aminated (001) surface of monoclinic HfO$_{2}$ with 3.8 bridging NH$_{2}$ and 3.8 bridging OH groups per nm², O atom (bonded to Ru; one of 3 alike) of intact adsorbed RuO4, 0.95 nm⁻² coverage; r2SCAN ΔSCF on r2SCAN+rVV10 geometries (remark: its lab check passed, but had no case like this; the surface is metastable, as it has a lower form; less sure, as electrons probably drifted into a level that the hole pulls down); O 1s binding energy (referenced to the vacuum level of the adsorbate-free surface, calibrated to one measured line) 536.48 eV; O 1s core-level shift with respect to the substrate line 1.77 eV; final-state term of ΔE$_{B}$(O 1s) relative to the substrate peak -1.33 eV